AlGaIn2N4 [Imm2, No. 44], biaxially strained by +1% in the (001) plane | PBEsol+D3 | computed lowest direct bandgap 0.734 eV